First-principles data

compound  case  method  remark  result
α-cristobalite SiO2(101) with 4.9 single silanols per nm²  band of the skeletal bend at CH bonded to two C and Ir (mixed with the antisymmetric Ir-C stretch of CH bonded to two C and Ir; skeletal bend at Ir bonded to four C and O; the 4th highest in wavenumber of 4 such; one mode per cell) at the reacting site after the step O-H* + Ir(MeCp)(chd) → O-Ir(chd)* + MeCpH (chd = 1,3-cyclohexadiene), 1.6 nm² cell  rev-vdW-DF2  such values missed their lab check in r2SCAN+rVV10; the product may have lower forms  harmonic wavenumber 434 cm-1
O interstitial near the Al2O3/Al0.25Ga0.75N(0001) interface  interface 1: Ga-polar Al0.25Ga0.75N (0001) vs. amorphous Al2O3, site 3.8 Å inside the Al2O3, bonded to 2 Al + 1 O when charged 0, to 3 Al when charged -2  HISS  one site in one model; a metastable level in HSE06; the same calculation in HSE06 missed its lab check  transition level above valence band of Al0.25Ga0.75N (0/-1) 2.23 eV; transition level above valence band of Al0.25Ga0.75N (-1/-2) 1.64 eV